First-principles data

LaBiI$_2$F [P-3m1] by DFT (r2SCAN) -> net magnetic moment μ 0.00 μB/atom
CsP2 [Cmcm] by r2SCAN+rVV10 -> net magnetic moment μ 0.00 μB/atom
MgBeCl$_4$ [P-42c] by r2SCAN+rVV10 -> net magnetic moment μ 0.00 μB/atom
KP7 [P21/m] by r2SCAN+rVV10 -> net magnetic moment μ 0.00 μB/atom
ThSi2-type BaGe$_2$ [I4$_1$/amd] by r2SCAN+rVV10 -> net magnetic moment μ 0.00 μB/atom
NdVO$_4$ [I4$_1$/amd] by DFT (r2SCAN) (remark: 4f moments left out) -> net magnetic moment μ 0.00 μB/atom
Ba$_3$BiN [R3m] by r2SCAN+rVV10 -> net magnetic moment μ 0.00 μB/atom
Zn$_2$P$_2$Se$_6$ [R-3] by rev-vdW-DF2 -> net magnetic moment μ 0.00 μB/atom
Al$_5$C$_3$N [P6$_3$mc] by DFT (r2SCAN) -> net magnetic moment μ 0.00 μB/atom
UTeO$_6$ [R-3] by DFT (r2SCAN) -> net magnetic moment μ 0.00 μB/atom
LiPt$_2$Bi$_3$ [Fmm2] by DFT (PBE) -> net magnetic moment μ 0.00 μB/atom
HgBN [Pma2] by r2SCAN+rVV10 -> net magnetic moment μ 0.00 μB/atom
NaNbO$_2$(OH)$_2$ [Pnc2] by DFT (r2SCAN) -> net magnetic moment μ 0.00 μB/atom
TiGePo [R-3m] by r2SCAN+rVV10 -> net magnetic moment μ 0.00 μB/atom
Nb$_2$FeC [P6$_3$/mmc] by DFT (r2SCAN) -> net magnetic moment μ 0.53 μB/atom
double perovskite Pb$_2$MgTeO$_6$ [Fm-3m] by DFT (r2SCAN) -> net magnetic moment μ 0.00 μB/atom
CsCuCdS$_2$ [C222$_1$] by r2SCAN+rVV10 -> net magnetic moment μ 0.00 μB/atom
LiZnGa [P-6m2] by DFT (r2SCAN) -> net magnetic moment μ 0.00 μB/atom
PdTeBr$_2$ [P-1] by r2SCAN+rVV10 -> net magnetic moment μ 0.00 μB/atom
BaMg$_2$P$_2$ [P-3m1] by DFT (r2SCAN) -> net magnetic moment μ 0.00 μB/atom
MgRh3B4 [P63/m] by DFT (r2SCAN) -> net magnetic moment μ 0.00 μB/atom
NbPtAu [Imm2] by DFT (PBEsol) -> net magnetic moment μ 0.00 μB/atom
LiAuF$_4$ [C2/m] by DFT (r2SCAN) -> net magnetic moment μ 0.00 μB/atom
ordered Hf$_{0.5}$Zr$_{0.5}$SeS$_2$ [Pm] by r2SCAN+D4 -> net magnetic moment μ 0.00 μB/atom
InAlS3 [P21] by HSE06+D3 -> net magnetic moment μ 0.00 μB/atom
K3Ga8Sn [I-4m2] by DFT (r2SCAN) -> net magnetic moment μ 0.00 μB/atom
BaIr$_2$P$_2$ [P3$_1$21] by DFT (r2SCAN) -> net magnetic moment μ 0.00 μB/atom
Nb$_4$Tc$_3$Pd [Im-3m] by r2SCAN+rVV10 -> net magnetic moment μ 0.00 μB/atom
Cr$_2$SeS$_2$ [P-1] by DFT (r2SCAN) -> net magnetic moment μ 0.00 μB/atom
CaZnPH [P3m1] by hybrid DFT (HSE06) -> net magnetic moment μ 0.00 μB/atom
Re2N [P63/mmc] by DFT (r2SCAN) -> net magnetic moment μ 0.00 μB/atom
K5CdP [P-6m2] by DFT (r2SCAN) -> net magnetic moment μ 0.00 μB/atom